DFT results

Task: estimate the r2SCAN+rVV10 result for In4SbSe3 in #139.
Answer: energy of formation -0.48 eV per atom

Task: estimate the r2SCAN+rVV10 result for Y3ZrO6 in R-3.
Answer: energy of formation -3.73 eV per atom

Task: estimate the r2SCAN+rVV10 result for Co2Mg3Y4 in #10.
Answer: energy of formation -0.09 eV per atom

Q: What does r2SCAN+rVV10 give for Hf2Ba3Se7 in #139?
A: The energy of formation is -1.97 eV per atom.

Experiment gives InP (F-43m) a formation enthalpy of -88.7 kJ/mol (298 K).
Q: What does PBEsol give for cubic InP in #216?
A: The energy of formation is -0.21 eV per atom.

Q: What does r2SCAN give for double perovskite WMgLaNaO6 in #12?
A: The energy of formation is -2.92 eV per atom.

Task: estimate the r2SCAN result for TmCu2Ge2 in I4/mmm.
Answer: energy of formation -0.52 eV per atom

Q: What does r2SCAN+rVV10 give for TcMg2Sc3 in #65?
A: The energy of formation is -0.15 eV per atom.